When a foreign Cu atom on the (111) crystal face of Co (No. 225) (Cu adsorbed against a close-packed step (type B, triangular microfacet), adatom spacing 7.3 Å along the step, unreconstructed vicinal (332) with 11.3 Å terraces) is calculated with DFT (PBEsol) (remark: converged only to about 0.04 eV), the WF shift vs. the pristine surface is -0.09 eV.
We ran r²SCAN + T-matrix on Ga-site Be (Be_{Ga}) in monoclinic Ga2O3 (Ga tetrahedral site, q = -1) (remark: not checked against measurements; the defect's scattering is probably a little low; a charged defect's resonance can depend on the cell's size; the change in the bonds probably reaches beyond the atoms calculated) and found that its lowest phonon scattering resonance frequency (sharp or broad) from phase-shift analysis is 4.4 THz.
When the reaction Ni(CH2CHCH2)(Cp)* → Ni(Cp)* + CH2CHCH2* on Ni/Si-terminated NiSi(111) precovered with 2.6 N(CH3)2 per nm² (1.16 nm² surface supercell) is calculated with rev-vdW-DF2 (remark: this method missed its lab check on clean surfaces' barriers; the layer rearranges into a higher form than its reference, and a lower one may exist; the barrier may be too high, as the path starts above the reactants' lowest state), the E_a from the adsorbed reactant is 0.96 eV.
When a bilayer of GaSe-type GaInS2 (S-Ga-In-S from the bottom) on GaSe sliding from AbbA BccB to AbbA CaaC stacking (bottom-up stacking notation, uppercase anions, strained into a commensurate 1×1 cell) is calculated with rev-vdW-DF2 (remark: not checked against measurements; sensitive to the choice of valence shells), the interlayer binding energy (in AbbA BccB stacking) is 15.64 meV/Å², the sliding barrier (out of AbbA BccB stacking) is 16.34 meV per unit cell, the sliding barrier per area (out of AbbA BccB stacking) is 1.335 meV/Å², the sliding barrier (out of AbbA CaaC stacking) is 14.59 meV per unit cell and the peak interlayer shear stress (out of AbbA BccB stacking) is 306 MPa.
We ran r²SCAN with half a core hole on an O atom (neighbours Ga at 1.81 Å (which has 4 O), Zn at 1.94 Å (5 O), Zn at 1.99 Å (3 O); 2.85 Å from the defect) at an O vacancy (charge 0; the missing O was bonded to 1 In, 1 Ga and 1 Zn; nearest metals In at 1.7 Å, Zn at 2.0 Å, Ga at 2.1 Å, Zn at 2.8 Å and Ga at 3.1 Å) in InGaZnO4 quenched into the amorphous state at 3 K ps⁻¹ (spectrum broadened by 1 eV, photon energies calibrated using the experimental ZnO peak) (remark: such values missed their lab check; a learned potential made the glass; it may ionize in a larger cell) and found that its oxygen K-edge XAS onset (0.25 Mb cross-section threshold) is 531.57 eV, its O K-edge XAS centroid (528–548 eV) is 538.88 eV, its E_peak (O K-edge XAS, peak 1 of 3) is 535.6 eV, its energy of the 2nd of 3 maxima in the oxygen K-edge X-ray absorption spectrum is 540.2 eV and its O K-edge absorption peak energy (3rd of 3 peaks) is 542.3 eV.
When bulk diffusion of Hf in fcc Rh is calculated with DFT (r2SCAN) (remark: this method missed its lab check), the total activation energy for diffusion is 3.54 eV.
When a bilayer of GaSe-type GaInS2 (S-Ga-In-S from the bottom) on ZrS2 in AbC BaaB stacking (sites lettered from the bottom, anions in capitals, strained to a common lattice) is calculated with DFT-LDA (remark: not checked against measurements), the energy relative to AbC AccA stacking is 18.29 meV per unit cell, the van der Waals gap (distance between facing atomic planes) is 2.945 Å, the electrostatic potential of the top vacuum region relative to the bottom one is -444.6 mV, the interlayer shear mode of rigid layers is 13.6 cm-1 and the out-of-plane rigid-layer mode frequency is 32.8 cm-1.
We ran r²SCAN+rVV10 on rescaled rev-vdW-DF2 geometries on Zr on one top-plane Si site of the Si-terminated MnP-type RhSi(011) surface (lattice parameters b < a < c) (remark: the same calculation in rev-vdW-DF2 missed its lab check on pure metals; reference state: a whole plane shifted sideways, so it may depend on the slab's size) and found that its segregation energy relative to the equivalent site 4.2 Å below the surface (negative if this site is favored) is -1.18 eV.
We ran r²SCAN-D4/SMD//B3LYP-D4 on H2O2-induced Ge–Ge bond oxidation in a GeH2(GeH3)-GeH3 cluster modeling elemental Ge under aqueous conditions (etchant 1 mol dm⁻³, 1 additional explicit solvent water, single-step oxidation) (remark: this method missed its lab check; the change with temperature is unreliable; another saddle is lower in this method; ωB97M-V's barriers for Ge and SiGe are far above those from measured etch rates) and found that its log10 of the per-bond transition state theory rate in s⁻¹ at 80 °C in 1 M etchant is -11.3.
We ran harmonic transition-state theory on optB88-vdW//rev-vdW-DF2 on *NHN → *NH + *N over Pt(111) (remark: the same calculation in rev-vdW-DF2 missed its lab check on barriers) and found that its base-10 logarithm of the forward reaction rate constant in s⁻¹ at 200 °C is -6.5, its base-10 logarithm of the forward reaction rate constant in s⁻¹ at 300 °C is -3.1, its base-10 logarithm of the forward reaction rate constant in s⁻¹ at 400 °C is -0.7 and its log10 of the reverse reaction rate per site in s⁻¹ at unit coverages and 300 °C is -8.1.
We ran r²SCAN ΔSCF on HSE06 geometries on a Si atom (bonded to 1 H at 1.50 Å, 2 O at 1.63 to 1.65 Å and 1 Si at 2.41 Å; bonded to the added H; 0.4 Å into the amorphous SiO2 from the Si/SiO2 interface at the channel's upper face) at interstitial H (charge -1; 1.4 Å into the amorphous SiO2 from the Si/SiO2 interface at the channel's upper face) in a stack of film of HfO2 on SiO2-covered Si(001) (remark: atoms' shifts narrowly missed their lab check; one small model of the interface; the frozen core made Si's shifts 12% too large in test molecules) and found that its Si 2p CLS vs. the same atom with the defect absent is -0.32 eV.
We ran DD-RSH-CAM on Pb-site Cr (Cr_{Pb}) in galena (PbS) (No. 225) and found that its nearest-neighbor Cr-S distance (charge state 0) is 2.59 Å and its Cr off-site displacement, q = 0 is 0.00 Å.
We ran PBEsol on r²SCAN geometries on an extra W atom in hydrogenated amorphous silicon nitride (SiN:H) with 20% H (charge +1, Fermi level at mid-gap, mean over cells' lowest sites) (remark: not checked against measurements; the glass is a bond-switching model) and found that its dissolution energy relative to bulk W is 2.76 eV and its solution energy relative to an isolated W atom is -6.39 eV.
When the recoil ejection of F from the surface of initially clean W(110) surface with F at a coverage of 4.7 × 10¹⁴ cm⁻² (momentum imparted along the outward normal to F lying 0.12 Å below the uppermost atom and held to the surface by 3 F-W bonds, 0.85 nm² surface cell at 0 K) is calculated with r²SCAN molecular dynamics (remark: not checked against measurements), the estimated final outward KE of ejected F following a recoil of 5.452 eV is 0.17 eV and the estimated final outward KE of ejected F following a recoil of 7.541 eV is 2.29 eV.
When interstitial O atom in the vicinity of the SiO2/Si3N4 interface (on the a-Si3N4 side, 1.4 Å from interface 2, bonds to Si: 2 at charge +2, 2 at charge -2) is calculated with hybrid DFT (HSE06) (remark: one site in one model; its depth differs with its charge), the net spin polarization N↑ − N↓ in charge state -2 is 0.00 μB, the O–Si bond length, the shortest bond of the O atom, in charge state -2 is 1.594 Å and the Q(O) from IAO analysis, charge state -2 is -0.92 e.
We ran DFT (r2SCAN) on Sn at the coincidence interface of Rh(111) with Ti-terminated TiN(111) (substituting on the most open Rh site, one solute atom per 1.00 nm², matched at 16:13 surface cells, rotated by 13.9°, TiN strained by -0.4% and -0.4%) (remark: not checked against measurements; an idealized interface, with no sites tried inside the TiN) and found that its segregation energy relative to a substitutional site in bulk Rh (negative = favorable segregation) is 0.64 eV.
When Li in an interstitial position (Li_{i}) in wurtzite GaN (q = +1, C3v) is calculated with PBEsol at r²SCAN's lattice, the mean Li–N distance (defect Li to 3 N neighbours) is 1.950 Å.
We ran r²SCAN ΔSCF on a metal with a share of the trapped electrons at an O vacancy holding one H (charge -1; with two electrons trapped on metals) in amorphous In-Ga oxide (In:Ga = 1:1) (remark: not checked against measurements; a learned potential made the glass; without the cell's charged background, about 0.2 eV higher per unit of positive charge; some sites may ionize in a larger cell; some sites aren't minima in HSE06; some sites include a lasting rearrangement of the glass; most sites are probably less stable than at charge +1) and found that its lowest shift in In 3d core-electron binding energy (ΔCEBE) among 36 indium sites, measured from the indium mean in the defect-free film is -1.08 eV, its In 3d chemical shift with respect to the average In 3d binding energy in the defect-free film, highest of 36 sites where that atom is indium is 0.20 eV, its In 3d BE shift vs. the defect-free film's In mean (average of the 3 sites with 2 O as bonded neighbors) is -0.66 eV, its In 3d BE shift vs. the defect-free film's In mean (average of the 9 sites with 3 O as bonded neighbors) is -0.29 eV, its In 3d BE shift vs. the defect-free film's In mean (average of the 13 sites with 4 O as bonded neighbors) is -0.52 eV and its In 3d BE shift vs. the defect-free film's In mean (average of the 8 sites with 5 O as bonded neighbors) is -0.52 eV.
We ran ωB97M-V/SMD//B3LYP-D4 on the aqueous cleavage of the Si-N bond of Si(OH)2F-NHSiH3 (a cluster model of silicon nitride) by HF2⁻ with NH4⁺ (3 further explicit waters, etchant at 1 mol/L, its parts already together, associative path) (remark: this method missed its lab check; the change with temperature is unreliable; ωB97M-V's Si-N barriers are far below those from measured etch rates) and found that its activation free energy at 80 °C (largest rise from the reactants or any earlier minimum) is 54.3 kJ/mol and its log10 k (Eyring, per bond, k in s⁻¹, 80 °C, 1 M preassociated etchant) is 4.8.
We ran HSE06 + one-dimensional multiphonon theory on C-site B (B_{C}) in 3C-CSi (total magnetic moment 1 μB for q = 0 and 0 μB for q = -1) (remark: the carrier changes its orbital on the way; other routes probably dominate; such values missed their lab check badly, and real capture can be far faster) and found that its direct multiphonon electron capture cross-section at room temperature, charge state 0 is 2.1e-21 cm², its direct multiphonon electron capture cross-section at 150 K, charge state 0 is 1.5e-21 cm², its direct multiphonon electron capture cross-section at 450 K, charge state 0 is 4.9e-21 cm², its nonradiative electron capture coefficient at room temperature, direct multiphonon emission, for a center initially in charge state 0 is 4.4e-14 cm³/s and its apparent activation energy for thermally activated electron capture, from σ_n(T) near 300 K, capture at charge 0 is 0.04 eV.
When HfO2 (polar orthorhombic Pca2₁) doped with Ba on 6.25% of the cation sublattice and charge-balanced by vacancies on 3.12% of O sites (in-plane cell vectors of the polar phase's (001) plane scaled by 0% biaxial strain, own orientation of lowest energy, one special quasi-random Hf30Ba2O62 cell) is calculated with r²SCAN+rVV10, the effective coordination number of Ba is 6.7, the average length of bonds to Ba is 2.600 Å, the effective coordination number of Hf is 6.5, the average length of bonds to Hf is 2.125 Å, the effective coordination number of O is 3.2 and the average length of bonds to O is 2.126 Å.
When the gas-phase oxidative addition TaHCp2 + PH3 → TaH2(PH2)Cp2 is calculated with ωB97X-D3(BJ), the P–H distance in the product (broken bond) is 2.40 Å, the Mayer bond index for the cleaved P-H bond in the product is 0.04, the Ta-P distance in the product (new bond) is 2.56 Å, the Mayer bond order between the newly bonded Ta and P atoms in the product is 1.05, the Ta-H distance in the product (new bond) is 1.75 Å and the Mayer bond order between the newly bonded Ta and H atoms in the product is 0.85.
When an N atom (bonded to H and 2 Si; donating an H bond to O) of intact adsorbed SiMe3(NHSiMe3) on clean m-HfO2(001) (adsorbed at an areal density of 0.95/nm²) is calculated with r²SCAN on r²SCAN+rVV10 geometries (remark: the surface is metastable, as it has a lower form; at best metastable, as a reacted form is lower; a bond of the surface opens), the ground-state partial charge on N from Bader analysis is -2.03 e, the final-state Bader charge of N, including the core-hole charge is -1.58 e and the Bader electron gain ΔN of the adsorbate in response to core ionization (overestimates the transferred charge) is 0.13.
We ran r²SCAN-D4//ωB97X-D3(BJ) on the gas-phase dissociative electron attachment e⁻ + TeMePh → TePh + CH3⁻ (remark: not checked against measurements) and found that its 0 K thermochemical threshold energy is 2.10 eV.